| Formula | Space group | Case | Theory | Work function [eV] | expt. |
|---|---|---|---|---|---|
| Si3C2Ge | I-4m2 | (100) surface, 6.6 Å film | r2SCAN | 4.46 | - |
| (010)-oriented Pd1 Pt1 Si2 surface | Pmc2₁, #26 | 12.1 Å thick | vdW-DF-cx | 4.78 | - |
| (110)-oriented C3 Hf2 Ti1 surface | I4/mmm, #139 | 6.8 Å thick | PBEsol | 4.11 | - |
| Cu3 Sb1 | - | film, in (100) orientation,, t ≈ 9 Å, outermost Cu atoms replaced with Ag | LDA | 4.62 | - |
| (010)-oriented Ge2 Nb1 Ti1 surface | Cmmm, #65 | 9.4 Å thick | PBEsol | 3.84 | - |
| (0001)-oriented alpha-Zr surface | - | 15.5 Å thick | PBEsol | 3.68 | Zr (P63/mmc): work function = 4.12 eV (thermionic emission) |
| (112̄0)-oriented Co1 Cu1 surface | P6̄m2, #187 | 6.1 Å thick | WC | 4.41 | - |
| (112̄0)-oriented NiAs-type TiAs surface | P6₃/mmc, #194 | 7.2 Å thick | PBEsol | 4.35 | - |